Computed values

With r²SCAN, we obtain for tetragonal Sr$_4$AgAu (space group P4/mmm, no. 123) an unscreened Drude plasma energy of 2.96 eV, a minimum unscreened ħω_p over polarizations of 2.84 eV, an energy of the lowest plasmon mode of 3.26 eV, an energy width of the transparent range above the plasmon of 0.00 eV, a −ε′/ε″ (633 nm) of 1.1 and a solar absorptance of an opaque sample of 37 %.